DFT results

According to r2SCAN meta-GGA, inverse spinel nickel cobaltite in Imma, No. 74 has a magnetization M of 0.29 μB per atom. In experiments on NiCo2O4 (spinel, Fd-3m), the saturation moment per atom is 0.214 μB (0 K).
According to r2SCAN meta-GGA, orthorhombic Nb<sub>2</sub>Ni<sub>3</sub>CdSn<sub>3</sub> in C222, No. 21 has a calculated band gap E<sub>g</sub> of 0.16 eV.
At the r2SCAN meta-GGA level, monoclinic Ca<sub>2</sub>SiB<sub>2</sub>O<sub>7</sub> in P2<sub>1</sub>/c, No. 14 shows a magnetization M of 0.00 μB per atom.
According to r²SCAN+U, tetragonal FeCr<sub>2</sub>O<sub>6</sub> in P4<sub>2</sub>/mnm, No. 136 has a magnetization M of 0.22 μB per atom.
According to HSE06 hybrid DFT, tetragonal LuOF (lutetium oxyfluoride) in P4/nmm, No. 129 has a magnetization M of 0.00 μB per atom.
At the r2SCAN meta-GGA level, NaCa4GaO6 in C2/m shows a magnetization M of 0.00 μB per atom.
At the r²SCAN+rVV10 level, cubic IrTeI in F-43m, No. 216 shows a crystal density of 8.42 g/cm³, a formation energy with respect to competing phases of 53 meV/atom and a cohesive energy E<sub>c</sub> of 4.07 eV atom⁻¹.
According to r2SCAN meta-GGA, tetragonal ZrFeIr<sub>3</sub>Pt in I4/mmm, No. 139 has a calculated band gap E<sub>g</sub> of 0.00 eV.